Computed values

With r²SCAN, we obtain for Na10SnW3S16 (space group I-4, tetragonal) a net spin moment of 0.0 μB/atom. With r²SCAN, we obtain for Ca3Y3Al2 (space group Im-3m, cubic) a net spin moment of 0.0 μB/atom. Calculations on BaAg2SiSe3S (space group Cm) with r2SCAN+rVV10 yield a net spin moment of 0.0 μB/atom. With HSE06, we obtain for chalcopyrite TlCuS2 a net spin moment of 0.0 μB/atom. Calculations on Rb16K15InO8Cl16 (space group Cm, monoclinic) with r2SCAN+rVV10 yield a net spin moment of 0.0 μB/atom. Calculations on Cu2CdHfS4 (space group P-42m, tetragonal) with r²SCAN yield a net spin moment of 0.0 μB/atom. Calculations on Co3BeAl2 (space group P-3m1) with r²SCAN yield a net spin moment of 0.0 μB/atom. With r²SCAN, we obtain for LuBiMg2O6 (space group R3) a net spin moment of 0.0 μB/atom. With r²SCAN, we obtain for ordered Lu6Zr5Ge0.5Si0.5O21 (space group P1, triclinic) a net spin moment of 0.0 μB/atom. With r2SCAN+rVV10, we obtain for Pd3AuNb2Te12 (space group C2/m, monoclinic) a net spin moment of 0.0 μB/atom. Calculations on Bi2Cu4Sb2O4S5 (space group I4/mmm, tetragonal) with r2SCAN+rVV10 yield a net spin moment of 0.0 μB/atom. Calculations on Li2ZnGe5 (space group I-42d) with r2SCAN+rVV10 yield a net spin moment of 0.0 μB/atom. Calculations on CaSc2Zr6C4O8 (space group P-3m1, trigonal) with r²SCAN yield a net spin moment of 0.0 μB/atom. With r²SCAN, we obtain for Ca5Ag2Sn4 (space group Pbam, orthorhombic) a net spin moment of 0.0 μB/atom. With r²SCAN, we obtain for ordered Ge0.75Si0.25O2 (space group P-42_1m, tetragonal) a net spin moment of 0.0 μB/atom. Calculations on AcB3C3 (space group Pm-3n, cubic) with HSEsol yield a net spin moment of 0.0 μB/atom. Calculations on MoTe2 (space group R32, rhombohedral) with r2SCAN+D4 yield a net spin moment of 0.0 μB/atom. Calculations on Ru7RhGe12 (space group P2_12_12, orthorhombic) with r²SCAN yield a net spin moment of 0.0 μB/atom. With r²SCAN, we obtain for Ti25Pd27Sn26 (space group R3, rhombohedral) a net spin moment of 0.0 μB/atom. With PBEsol, we obtain for BaAl4 (space group I4/mmm, tetragonal) a net spin moment of 0.0 μB/atom. Calculations on UPt4Au (space group F-43m, cubic) with r²SCAN yield a net spin moment of 0.0 μB/atom. Calculations on Al4V7O16 (space group R-3m, rhombohedral) with r²SCAN (remark: the magnetic order is undecided) yield a net spin moment of 0.0 μB/atom. With r²SCAN, we obtain for Nb10Co2Pt3 (space group Pmn21) a net spin moment of 0.0 μB/atom. With r2SCAN+rVV10, we obtain for Pd2Bi (space group P63/mmc) a net spin moment of 0.0 μB/atom.